Calculated properties

We ran r2SCAN on diffusion of the pair of substitutional Sn and a vacancy on Si sites along the Σ11 (113)[1-10] symmetric tilt grain boundary in fluorite NiSi2 (remark: not checked against measurements) and found that its energy of the defect at the boundary minus that of the same defect in bulk NiSi<sub>2</sub> is -1.46 eV.

When the Rh<sub>C</sub> defect in vanadium aluminum carbide (space group P6<sub>3</sub>/mmc, #194) is calculated with r2SCAN (remark: not checked against measurements), the heat of solution of rhodium (references: bulk Rh, diamond-phase carbon) is 5.24 eV.

When the surface reaction Al(CH<sub>3</sub>CH(CH<sub>2</sub>)CH<sub>3</sub>)3Br(ads) + TaBr<sub>4</sub>(ads) → Al(CH<sub>3</sub>CH(CH<sub>2</sub>)CH<sub>3</sub>)2Br(ads) + Ta(CH<sub>3</sub>CH(CH<sub>2</sub>)CH<sub>3</sub>)Br<sub>4</sub>(ads) on Al<sub>3</sub>Ta(110) with Al termination is calculated with harmonic transition-state theory on optB88-vdW//rev-vdW-DF2 (remark: the same calculation in rev-vdW-DF2 missed its lab check on barriers; a much lower path may exist), the log10 of the forward rate constant in site⁻¹ s⁻¹ at 200 °C and unit coverages is -6.9, the log10 of the forward rate constant in site⁻¹ s⁻¹ at 300 °C and unit coverages is -3.6, the log10 of the forward rate constant in site⁻¹ s⁻¹ at 400 °C and unit coverages is -1.3 and the lg(k<sub>rev</sub>/s⁻¹) at 300 °C, site-normalised, unit coverages is 4.7.

We ran r2SCAN on an unsupported Ø 0.45 nm nanowire with [100] axial orientation, made of titanium disilicide (space group Cmcm, #63) (4 atoms/cell, cell formula TiSi<sub>3</sub>) (remark: not checked against measurements; partly reconstructed from the ideal cut; magnetic here, unlike the bulk, perhaps spuriously) and found that its energy per atom relative to the bulk crystal at 0 K (excess atoms referenced to diamond-structure Si) is 1.655 eV atom⁻¹ and its surface energy per nominal area at 0 K (excess atoms referenced to diamond-cubic Si) is 2.11 J m-2.

When the V<sub>Ga</sub> defect in zinc blende gallium antimonide (space group F-43m, #216) (net spin moment: 2 μB for charge -1, 1 μB for charge -2) is calculated with HISS (remark: the spin is unsure; such barriers missed their lab check, and real ones can be far lower), the electron capture barrier from Marcus theory (initial charge state -1) is 0.71 eV and the Marcus barrier for hole capture in charge state -2 is 0.17 eV.

When an O atom (bonded to 4 In at 2.09 to 2.39 Å) in amorphous indium gallium zinc oxide with an atomic ratio of In:Ga:Zn = 10:1:1 (defect-free quenched configuration #7) is calculated with LAK on r2SCAN geometries (remark: such values missed their lab check; a learned potential made the glass), the ¹⁷O quadrupole coupling C_Q (eQV_zz/h) is -1.66 MHz.

When the (Ti<sub>Hf</sub>–F<sub>O</sub>) defect complex in monoclinic hafnia (space group P2<sub>1</sub>/c, #14) (charge +1, on the O site with 3 Hf at 2.04 to 2.14 Å, atom: Ti with 6 O at 1.89 to 2.27 Å and 1 F at 2.14 Å, part of the defect) is calculated with r2SCAN ΔSCF (remark: such values missed their lab check, which had only other elements), the Ti 2p core-level shift with respect to Ti_Hf in the 0 charge state is 0.39 eV, the Ti 2p initial-state CLS vs. Ti_Hf (q = 0) is 0.38 eV and the final-state contribution to the Ti 2p core-level shift relative to Ti on the Hf site in charge state 0 is 0.01 eV.

We ran HSE06 on r2SCAN geometries on the F-43m InSb host with tin incorporated at 3.12% of the antimony lattice positions (4.5×10²⁰ cm⁻³) (neutral dopants in a periodic supercell, lattice constants fixed at the undoped r2SCAN+rVV10 values, without SOC) (remark: not checked against measurements) and found that its number of delocalised holes introduced per dopant is 1 and its calculated host E<sub>g</sub> without dopants is 0.317 eV.